Calculated properties

At the optB86b-vdW on r²SCAN geometries level, Au diffusing interstitially in cubic HfN in Fm-3m, #225 (remark: not checked against measurements) shows an Em (3D) of 2.67 eV, an E_sol of Au at the highest saddle point (μ_Au = E_bulk) of 13.02 eV, an energy of the true interstitial relative to the lowest-energy configuration, in which it occupies a host site of 2.58 eV and an interstitial migration energy Em along a path that never takes a substitutional site of 0.08 eV. At the GGA-PBEsol level, Ag migration by the interstitial mechanism in α-Al2O3 in R-3c (path: the lowest for long-range travel within one plane, charge +1) (remark: not checked against measurements) shows a barrier height for migration of 1.19 eV. According to RPBE, the Mo self-adatom on the (211) face of BCC Mo (unreconstructed surface, larger 165-site supercell) (remark: the same calculation in r2SCAN missed its lab check) has a migration barrier along [-111] of 0.64 eV and a hopping barrier across [-111] of 1.16 eV. According to r²SCAN, Cl diffusing interstitially in cubic Y2O3 (path: the lowest for long-range travel, charge -1) (remark: not checked against measurements) has a barrier height for migration of 1.91 eV. At the optB86b-vdW on r²SCAN geometries level, W diffusing interstitially in cubic ZrN in Fm-3m, #225 (remark: not checked against measurements) shows an Em (3D) of 1.54 eV and an E_sol of W at the highest saddle point (μ_W = E_bulk) of 12.14 eV. According to PBEsol on r²SCAN geometries, Na diffusion by exchange with a vacancy in cubic Ta in Im-3m, #229 (on the Ta sublattice, in a pair with one Ta vacancy) (remark: not checked against measurements) has an Em (3D) of 0.87 eV, a peak energy of the highest impurity–vacancy exchange step, measured from the most strongly bound impurity–vacancy pair of 0.17 eV and a solute–vacancy binding enthalpy at 0 K (positive when the pair is bound) of 0.61 eV. According to optB86b-vdW on r²SCAN geometries, Ru diffusion by exchange with a vacancy in cubic NiAl in Pm-3m, #221 (on the Ni sublattice, in a pair with one Ni vacancy) (remark: not checked against measurements; activation energies built on it missed their lab check) has an Em (3D) of 3.30 eV and a peak energy of the highest impurity–vacancy exchange step, measured from the most strongly bound impurity–vacancy pair of 3.30 eV. At the GGA-PBEsol level, Si vacancy in TiSi in Pnma (remark: the same calculation in r2SCAN missed its lab check on diffusion in compounds) shows an Em (∥ a) of 2.81 eV, an Ea for diffusion ∥ a, including the formation energy, stoichiometric material at 300 °C of 5.20 eV, a migration energy along the b axis of 0.68 eV, a Qb (formation plus migration), stoichiometric composition at 300 °C of 3.06 eV, an Em along c of 2.81 eV and a Q∥c (formation plus migration), stoichiometric crystal at 300 °C of 5.20 eV. At the r²SCAN level, Mg diffusing interstitially in β-Si3N4 (path: the lowest for long-range travel along one line, charge +2) (remark: not checked against measurements) shows a barrier height for migration of 0.10 eV, an activation volume for migration (positive when the barrier increases with pressure) of 0.1 Å3, a slope of migration energy vs. tensile biaxial strain in the (001) plane of -11 meV/% and a slope of the hopping barrier versus tensile strain for uniaxial loading along [100] of -3 meV/%. At the RPBE level, vacancy-mediated Sn diffusion on the Ti sublattice in C54-TiSi2 (path: the lowest for long-range travel along one line) (remark: not checked against measurements) shows a barrier height for migration of 3.80 eV. According to r²SCAN, N diffusing interstitially in alpha-quartz GeO2 in P3_121, #152 (path: the lowest for long-range travel, charge -1) (remark: not checked against measurements) has a barrier height for migration of 1.76 eV. According to r²SCAN, Cu diffusion by exchange with a vacancy in hexagonal TaB2 in P6/mmm, #191 (on the Ta sublattice, in a pair with one Ta vacancy) (remark: not checked against measurements; the ideal crystal is unstable in this method; activation energies built on it missed their lab check) has a barrier to migration parallel to the (001) plane of 5.34 eV, an upper bound on the 3D migration barrier of 8.06 eV and a peak energy of the highest impurity–vacancy exchange step, measured from the most strongly bound impurity–vacancy pair of 5.34 eV.